Simulation summary

Crystal, Symmetry, System, Method, Remark, Result
wurtzite Al0.75Sc0.25N with Zr on 12.5% of the cation sites and compensating vacancies on 4.17% of the cation sites, -, "stress-free, one quasi-random Al28Sc12Zr6N48 cell", r2SCAN+rVV10, -, "κ⊥ (static, perpendicular to c, fixed strain) 10.33; low-frequency dielectric constant for E ∥ c, clamped cell 17.28"
reaction CH3COOH + Hf(OH)3(OHf(OH)3) → Hf(OH)3(OC(O)(CH3)) + Hf(OH)4 in aqueous solution, -, "1 M in pure H2O, no dissociation, no explicit solvent waters", PBE0-D3(BJ)/SMD//B3LYP-D4, checked against only a few measurements, G(products) − G(reactants) at 25 °C 6.8 kJ/mol
non-crystalline In–Ga–Zn oxide with [In]:[Ga]:[Zn] = 1:2:1, -, "O atom (neighbours Zn at 2.05 Å (which has 4 O), Zn at 2.07 Å (4 O), In at 2.15 Å (4 O), In at 2.17 Å (5 O); 2.92 Å from the defect) at an O vacancy (charge +1; the missing O was bonded to 3 In and 1 Ga; nearest metals In at 2.4 Å, In at 2.4 Å, In at 2.6 Å, Ga at 2.9 Å and Zn at 3.1 Å)", LAK on r2SCAN geometries, not checked against measurements; a learned potential made the glass; it may ionize in a larger cell; this form is never the stable one in HSE06, Fermi contact coupling A_iso of ¹⁷O -98.0 MHz; smallest-magnitude principal value of the ¹⁷O hyperfine tensor -85.0 MHz; principal ¹⁷O hyperfine coupling constant of intermediate magnitude -85.0 MHz; largest-magnitude ¹⁷O A-tensor principal component -125 MHz
C15 CaPt2, Fd-3m, r2SCAN structure, GGA-PBEsol, -, "specific Sharvin conductance, (001) plane 0.678 ×10¹⁵ S/m²; specific Sharvin conductance, (110) plane 0.699 ×10¹⁵ S/m²; specific Sharvin conductance, (111) plane 0.658 ×10¹⁵ S/m²"
reaction Mo((CH3)3CN)2(NH)* → Mo((CH3)3CN)2N* + H* on Mo/N-terminated β-Mo2N(001), -, -, harmonic transition-state theory on rev-vdW-DF2, this method missed its lab check on barriers; the program warned about an electronic state, base-10 logarithm of the forward reaction rate constant in s⁻¹ at 200 °C 2.6; base-10 logarithm of the forward reaction rate constant in s⁻¹ at 300 °C 4.5; base-10 logarithm of the forward reaction rate constant in s⁻¹ at 400 °C 5.8; log10 of the backward rate constant in site⁻¹ s⁻¹ at 300 °C and unit coverages 4.9
a-SiO2 with 4.1 F/nm², -, "reaction aniline → NHPh* + H* (by N-H scission, opening one of the surface's Si-O bonds), 1.45 nm² surface unit cell, gas-phase pressure of 10 Pa", transition-state theory on HSE06-D3(BJ)//r2SCAN+rVV10, r2SCAN+rVV10 missed its lab check on sticking probabilities; one patch of a glass that a learned potential made; the slab has a lower form; with estimated vibrations, base-10 logarithm of the unimolecular rate constant from the adsorbed state in s⁻¹ at 250 °C -1.1
periodic (110) heterostructure of alternating SrTiO3 and SrHfO3 perovskite layers, -, "space group P21, fully relaxed cell, 1/1 cation-plane repeat", GGA-PBEsol, not checked against measurements, "frequency of the lowest optical mode at Γ in the 40-atom cell without LO-TO splitting 61 cm^-1; ω_max(Γ) (optical modes, 40-atom cell, no LO-TO splitting) 826 cm^-1"
"NH2/NH-terminated amorphous Si3N4 (4.3 NH2/nm², 4.3 NH/nm²)", -, "reaction [C2H3O2]* + Hf(MeCp)2Me2 → Me* + [C2H3O2]Hf(MeCp)2Me (Hf(MeCp)2Me2 = dimethylbis(methylcyclopentadienyl)hafnium) at a full inhibitor layer of acetic acid (bound by AcOH + NH2* → C2H3O2* + NH3; 4.3 per nm²), less one molecule per cell,, 1.16 nm² surface unit cell, gas-phase pressure of 10 Pa", transition-state theory on rev-vdW-DF2//r2SCAN+rVV10, "not checked against measurements; crowded by its periodic images; from a constrained structure, not a true saddle; its edge-sharing tetrahedra may be unusually reactive; one patch of a glass that a learned potential made; the slab has a lower form; with estimated vibrations", "common logarithm of the net per-site reaction rate in s⁻¹ at 150 °C, competition from other reactions ignored -13.9; common logarithm of the net per-site reaction rate in s⁻¹ at 250 °C, competition from other reactions ignored -11.7; common logarithm of the net per-site reaction rate in s⁻¹ at 350 °C, competition from other reactions ignored -10.2"